Computed values

r2SCAN gives SrCaEr6Ir14Si14 (P4mm) (remark: 4f levels left out) a calculated band gap E<sub>g</sub> of 0.00 eV.
r2SCAN gives the orthorhombic SrRhSn<sub>4</sub> (112) surface (Cmcm) a surface energy of 0.57 J/m².